DFT results

[r²SCAN+rVV10] orthorhombic RuB2 (1 0 0), 4.3 Å film (remark: doubtful: it includes the strain energy of another functional's geometry): surface energy = 3.14 J/m2
[DFT-PBEsol] MnSe (0 0 1) (space group Fm-3m), 7.9 Å film (remark: not the ground state): surface energy = 0.44 J/m2
[DFT-PBEsol] W2B (1 0 1) (space group I4/mcm), 9.0 Å film: surface energy = 3.68 J/m2
[PET-OMat-S (machine-learned potential)] hexagonal ZnSe (10-10), 3.5 Å film: surface energy = 0.22 J/m2 [experimental value: ZnSe (F-43m): surface energy = 0.6 J/m² ((110) face, fracture energy, fracture experiments)]
[DFT-PBEsol] MgSn2Br6 (10-10) (space group P-31m), 12.3 Å film: surface energy = 0.17 J/m2
[DFT (LDA)] HfO2 (0 1 0) (space group P21212), 10.3 Å film (remark: doubtful: it includes the strain energy of another functional's geometry): surface energy = 3.20 J/m2
[SevenNet-l3i5 (machine-learned potential)] Zr2Ni2In (1 0 0) (space group P4/mbm), 7.2 Å film: surface energy = 1.44 J/m2
[SevenNet-l3i5 (machine-learned potential)] CuTiO2 (11-20) (space group R-3m), 4.4 Å film: surface energy = 1.03 J/m2
[DFT-PBEsol] Cd4SSeTe2 (11-20) (space group R3m), 11.0 Å film: surface energy = 0.25 J/m2
[DFT-PBEsol] PdNiSi2 (space group Pmn21), (100) surface, 6.8 Å film (remark: doubtful: it includes the strain energy of another functional's geometry): surface energy = 1.73 J/m2
[PET-OMat-S (machine-learned potential)] In2AlAs2Sb (space group Imm2), (010) surface, 8.6 Å film: surface energy = 0.48 J/m2
[EAM (force field)] Re (10-10) (space group P63/mmc), 9.6 Å film: surface energy = 2.38 J/m2
[DFT-PBE] La2OS2 (0 1 0) (space group Pnma), 6.1 Å film: surface energy = 0.77 J/m2
[DFT (LDA)] Hf2TiCN2 (0 0 1) (space group I4/mmm), 20.6 Å film (remark: doubtful: it includes the strain energy of another functional's geometry): surface energy = 1.39 J/m2
[r²SCAN+D3(BJ)-ATM] LiGeSi (11-20) (space group R3m), 7.7 Å film (remark: doubtful: it includes the strain energy of another functional's geometry): surface energy = 0.86 J/m2
[vdW-DF-cx] rutile VO2 (space group P42/mnm), (001) surface, 5.6 Å film (remark: doubtful: it includes the strain energy of another functional's geometry): surface energy = 1.47 J/m2
[DFT-PBE] ordered Mg0.6Zn0.4O (1 0 0) (space group C2/m), 12.9 Å film (remark: doubtful: it includes the strain energy of another functional's geometry): surface energy = 2.61 J/m2
[DFT-r2SCAN] CrF2 (space group P21/c), (001) surface, 9.4 Å film (remark: doubtful: it includes the strain energy of another functional's geometry): surface energy = 1.06 J/m2
[PET-MAD-S 1.6 (machine-learned potential)] ordered Ta0.25Nb0.75Ru (0 1 0) (space group Cmmm), 5.9 Å film: surface energy = 3.17 J/m2
[PET-MAD-S 1.6 (machine-learned potential)] β-Nb2N (space group P-31m), (11-20) surface, 10.5 Å film: surface energy = 2.98 J/m2
[PBEsol+D3(BJ)] LiInSe2 (0 1 0) (space group Pna21), 4.2 Å film (remark: doubtful: it includes the strain energy of another functional's geometry): surface energy = 0.56 J/m2
[DFT-PBE] akimotoite (MgSiO3) (space group R-3), (0001) slab, 13.7 Å film: surface energy = 0.98 J/m2
[DFT-PBE] NaCl-type LiF (0 0 1), 13.7 Å film (remark: doubtful: it includes the strain energy of another functional's geometry): surface energy = 0.16 J/m2 [experimental value: LiF (Fm-3m): surface energy = 0.34 J/m² (experimental)]
[DFT-PBE] gudmundite (FeSbS), (0 1 0) slab, 11.7 Å film (remark: doubtful: it includes the strain energy of another functional's geometry): surface energy = 0.89 J/m2
[MACE-MPA-0 (machine-learned potential)] Hf5ZrN6 (space group C2/m), (100) surface, 6.8 Å film: surface energy = 1.45 J/m2
[bond-order (force field)] cubic CdSe (1 1 0) (space group F-43m), 8.7 Å film: surface energy = 0.75 J/m2
[DFT-r2SCAN] Cs2O (space group R-3m), (11-20) surface, 12.8 Å film (remark: doubtful: it includes the strain energy of another functional's geometry): surface energy = 0.20 J/m2
[DFT-PBE] B2 ScRu (1 1 0) (space group Pm-3m), 9.1 Å film: surface energy = 1.86 J/m2
[DFT-PBEsol] HfSiO4 (space group I41/amd), (110) surface, 9.3 Å film: surface energy = 1.38 J/m2
[DFT-PBEsol] zincblende HgSe (1 1 0), 4.3 Å film: surface energy = 0.16 J/m2
[DFT (LDA)] Hf2CN (10-10) (space group P-3m1), 8.2 Å film: surface energy = 2.98 J/m2
[DFT-r2SCAN] GaAlP2 (space group R3m), (11-20) surface, 7.8 Å film (remark: doubtful: it includes the strain energy of another functional's geometry): surface energy = 0.96 J/m2